Computed values

Q: What does LDA give for Cu2ZnSnSe4 in I-42m (-1% biaxial strain in the (110) plane)?
A: The total energy per atom referenced to zero strain is 1.747 meV/atom and the mean in-plane normal stress in the tension-positive convention is -1.206 GPa.

Q: What does PET-OMat-S (machine-learned potential) give for Cu₂CdTiS₄ in I4̄2m, #121 (uniaxially strained by -1.5% along [100])?
A: The total energy per atom referenced to zero strain is 0.480 meV/atom and the uniaxial stress (tension positive) is -0.505 GPa.

Task: estimate the r2SCAN result for beta-Bi₂Ti₄O₁₁ (uniaxially strained by +1% along [010]).
Answer: total energy per atom referenced to zero strain 0.934 meV/atom and uniaxial stress (tension positive) 2.461 GPa

Q: What does MACE-MPA-0 (machine-learned potential) give for SrPt₂Hg₃ in P6/mmm, #191 (strained +1.12% in shear between [0001] and [112̄0])?
A: The total energy per atom referenced to zero strain is 0.274 meV/atom and the shear stress τ is 0.334 GPa.

Q: What does PET-OMat-S (machine-learned potential) give for MoPt2 in Immm (-1.5% uniaxial strain along [100], other dimensions held)?
A: The total energy per atom referenced to zero strain is 4.820 meV/atom and the uniaxial stress (tension positive) is -6.837 GPa.

Task: estimate the HSE06 result for Cu₃AsS₄ in P4̄3m, #215 ((001) in-plane biaxial strain of +1.6%).
Answer: total energy per atom referenced to zero strain 2.549 meV/atom and mean in-plane normal stress in the tension-positive convention 1.362 GPa

Q: What does PBEsol give for AlP in P4₂/mnm, #136 (biaxially strained by +3% in the (100) plane, cell otherwise fixed)?
A: The total energy per atom referenced to zero strain is 21.50 meV/atom and the mean in-plane normal stress in the tension-positive convention is 5.137 GPa.

Task: estimate the PBEsol result for In₂Al₃As₂Sb₃ in R3m, #160 (biaxially strained by -4.5% in the (0001) plane, cell otherwise fixed).
Answer: total energy per atom referenced to zero strain 53.70 meV/atom and mean in-plane normal stress in the tension-positive convention -7.318 GPa

Q: What does MS0 give for Al₃B₂As₅ in R3m, #160 ((101̄0) in-plane biaxial strain of +1.2%)?
A: The total energy per atom referenced to zero strain is 3.559 meV/atom and the mean in-plane normal stress in the tension-positive convention is 2.449 GPa.

Q: What does r2SCAN give for Ga₂Al₃P₃As₂ in R3m, #160 (biaxially strained by +1% in the (0001) plane, cell otherwise fixed)?
A: The total energy per atom referenced to zero strain is 2.733 meV/atom and the mean in-plane normal stress in the tension-positive convention is 2.004 GPa.

Q: What does CHGNet 0.3.0 (machine-learned potential) give for AgAlSe₂ in P3m1, #156 (+1.5% [11̄00] uniaxial strain, lateral dimensions fixed) (remark: doubtful: this method may have relaxed the cell to another structure than the given one)?
A: The total energy per atom referenced to zero strain is -16.01 meV/atom and the uniaxial stress (tension positive) is -2.017 GPa.

Task: estimate the PET-MAD-S 1.6 (machine-learned potential) result for VRu₂Zn in P4/mmm, #123 (uniaxially strained by -1% along [110]).
Answer: total energy per atom referenced to zero strain 1.137 meV/atom and uniaxial stress (tension positive) -2.611 GPa